First-principles data

| Compound | Space group | Case | Method | Result |
|---|---|---|---|---|
| Al2CuPd | P4/mmm, tetragonal | neutral Cu vacancy defect, 32-atom cell, from the pure elements | PET-OMAD-S (machine-learned potential) | defect formation energy 0.49 eV |
| Ga2BaGe2 | Cmcm, orthorhombic | - | HSEsol | computed bandgap 0.00 eV |
| Ru3Ir2NiAl2 | P4/mmm | - | SevenNet-0 (machine-learned potential) | bulk modulus B_0 228 GPa |
| SnSrNa2I6 | R3, rhombohedral | Li on the Na site (site 2 of 2), 1 in 6 | HSE | computed width of the largest electronic gap close to E_F 3.706 eV; computed energy separation between the highest filled and lowest empty states 3.706 eV |